Calculated properties

With r²SCAN, we obtain for orthorhombic InRh₃O₆ in #65 a NN Rh–O separation of 1.94 angstrom and a NN In–O separation of 2.19 angstrom. With r²SCAN, we obtain for orthorhombic AuGe₂SiP₄ in #42 a NN Si–P separation of 2.25 angstrom, a NN Ge–P separation of 2.37 angstrom and a NN Au–P separation of 2.41 angstrom. Calculations on Ca2Au4Zn3Sn in P-4m2 with r²SCAN yield a NN Au–Zn separation of 2.48 angstrom, a NN Au–Sn separation of 2.73 angstrom and a NN Ca–Au separation of 3.30 angstrom. Calculations on Nb3Rh3Pt2 in Pmmm with r²SCAN yield a NN Nb–Rh separation of 2.73 angstrom and a NN Rh–Pt separation of 2.76 angstrom. With r²SCAN, we obtain for EuReH9 in Cmcm a NN Re–H separation of 1.65 angstrom and a NN Eu–H separation of 2.55 angstrom. With r²SCAN, we obtain for hexagonal Y₃Mg₃CuAu₂ in #189 a NN Mg–Cu separation of 2.70 angstrom, a NN Mg–Au separation of 2.97 angstrom and a NN Y–Au separation of 3.04 angstrom. With r²SCAN+U, we obtain for BiNiIrO6 in P42nm a NN Ir–O separation of 1.93 angstrom, a NN Ni–O separation of 2.03 angstrom and a NN Bi–O separation of 2.12 angstrom. With r²SCAN, we obtain for LaPt2GaSi in P4/nmm a NN Pt–Si separation of 2.45 angstrom, a NN Pt–Ga separation of 2.55 angstrom and a NN La–Si separation of 3.26 angstrom.